LAK with a full core hole on r²SCAN geometries run on low-density a-InGaZnO₄ (ρ = 4.75 g/cm³), O atom (neighbours Ga at 1.84 Å (which has 4 O), Zn at 1.88 Å (3 O), Ga at 1.98 Å (3 O); 3.1 Å from the defect) at an O vacancy (charge 0; the missing O was bonded to 1 Ga and 2 Zn; nearest metals Ga at 1.5 Å, Zn at 1.7 Å, Zn at 2.8 Å, In at 3.1 Å and Ga at 3.6 Å), 1 eV broadening, energy scale calibrated to ZnO's measured peak (remark: such values missed their lab check; a learned potential made the glass) finished: onset of the O K-edge absorption (where the cross-section reaches 0.25 Mb) = 531.72 eV, centroid of the O K-edge absorption (over 528 to 548 eV) = 538.24 eV, peak energy of the O K-edge absorption (1st of 3 peaks) = 533.7 eV, peak energy of the O K-edge absorption (2nd of 3 peaks) = 537.3 eV, peak energy of the O K-edge absorption (3rd of 3 peaks) = 540.2 eV